When the reaction Ru(cyclo[CH2CHCHCHCHCH])(PhEt)* → Ru(PhEt)* + cyclo[CH2CHCHCHCHCH]* on Ru(10-15) (PhEt: ethylbenzene) is calculated with optB88-vdW//rev-vdW-DF2 (remark: the same calculation in rev-vdW-DF2 missed its lab check; an adsorbate's ring lies on the surface, and has nearly left its metal), the E_TS − E_IS, with the adsorbed reactant as initial state is 0.19 eV.

When a 2-atom Fe cluster on Ta(110) (lowest form found, unreacted with the surface) is calculated with RPBE (remark: the same calculation in r2SCAN+rVV10 missed its lab check), the E_b/n relative to isolated adatoms (positive = attractive) is 0.04 eV, the E_(N−1) + E_1 − E_N (adsorbed clusters and isolated adatom) is 0.09 eV, the energy per metal atom referenced to the bulk phase of the metal is 0.25 eV and the cohesive energy per atom of the adsorbed cluster, including its bonding to the surface, vs. free atoms (positive = bound) is 4.02 eV.

When the band of the Si-O stretch of OH bonded to Si and Zr (one mode per cell) at the reacting site before the step Zr-O-H* + Hf(NMe2)4 → Zr-O-Hf(NMe2)3* + HNMe2 (earlier: ZrCl4 binds at O-H and loses Cl as HCl, then H2O replaces the grafted group's Cl with OH, releasing HCl (three times)) on (101) surface of α-cristobalite SiO₂ with 4.9 Q³ silanols/nm² (A_cell = 1.6 nm²) is calculated with PBEsol (remark: not checked against measurements; rough, from few k-points), the sum of the two in-plane components of the infrared intensity per cell is 220 km/mol.

When H_i point defect near the interface of a-ZrO₂ on a-Al₂O₃ (z = 1.9 Å into a-ZrO₂ (z = 0 at interface 2), nearest bonded atoms 1 O at q = +1 and 2 Zr at q = -1) is calculated with HISS (remark: one site in one model; the same calculation in HSE06 missed its lab check), the defect level (+1/-1) above E_V of a-ZrO₂ is 4.56 eV.

We ran RPBE on rescaled r2SCAN geometries on one argon atom captured by a single vacancy in cubic Ir (Fm3̄m) (1 bar Ar, equilibrium vacancies, compound phases excluded) (remark: not checked against measurements) and found that its log₁₀ solubility of Ar (Ar/host atomic ratio) at 100 °C is -121.6, its log₁₀ solubility of Ar (Ar/host atomic ratio) at 400 °C is -70.3 and its log₁₀ solubility of Ar (Ar/host atomic ratio) at 800 °C is -46.5.

When Ag incorporated on the In sublattice in zinc-blende InSb is calculated with DD-RSH-CAM (remark: a further charge may be stable; this method missed its lab check), the upper limit of the stable charge-state range is 0.00 e.

We ran PBE0-D3(BJ)//ωB97X-D3(BJ) on the gas-phase dissociation Mo(vtms)(CO)5 → Mo(CO)5 + SiMe3(vinyl) (vtms: vinyltrimethylsilane) (remark: not checked against measurements) and found that its bond dissociation energy at 0 K is 1.25 eV.

We ran r2SCAN on HSE06 geometries on O on P's site next to Zn on Ga's site in zinc-blende GaP (F-43m) (charge -1, spin 1/2, about Cs symmetry, nucleus: Zn with 1 O at 2.12 Å and 3 P at 2.38 to 2.40 Å, part of the defect, 3.61 Å from the atom with the most spin) (remark: this charge is never the stable one) and found that its ⁶⁷Zn quadrupolar coupling constant C_Q is 10.4 MHz and its integrated spin magnetization in the atom's Voronoi volume is 0.019 electrons.

We ran rev-vdW-DF2 on a bilayer of PtSSe (S-Pt-Se from the bottom) on ZrS2 midway between AbC AcB and AbC BaC stacking (sites lettered from the bottom, anions in capitals, strained to a common lattice) (remark: not checked against measurements; sensitive to the choice of valence shells) and found that its total energy relative to the AbC AcB stacking is 19.98 meV per unit cell and its distance from the top atomic plane of the lower layer to the bottom atomic plane of the upper layer is 3.007 angstrom.

When Co incorporated on the Ti sublattice in rutile (TiO₂) (charge -1, spin 2, about D2h symmetry, nucleus: Ti with 6 O at 1.90 to 1.99 Å, 2.93 Å from the atom with the most spin, mean of 2 alike) is calculated with PBEsol on HSE06 geometries (remark: not checked against measurements; the ground state is unsure; the sign means little, as η is near 1), the C_Q(⁴⁷Ti) is 16.5 MHz.

When the Zr-O pair (Zr_Hf–Oᵢ) in monoclinic HfO₂ (P2₁/c) (charge -1, spin 1/2, about C1 symmetry, nucleus: Hf with 8 O at 2.06 to 2.31 Å, 2.1 Å from the atom with the most spin) is calculated with DD-PBE0 on HSE06 geometries (remark: this charge is never the stable one), the integrated spin magnetization in the atom's Voronoi volume is -0.015 electrons.

When the reaction Al(CH3CH(CH2)CH3)2F* → Al(CH3CH(CH2)CH3)2* + F* on Al-terminated D023-ZrAl3(110) is calculated with RPBE//rev-vdW-DF2 (remark: this method puts whole depositions too far uphill), the ΔE_rxn (species adsorbed separately) is 0.14 eV.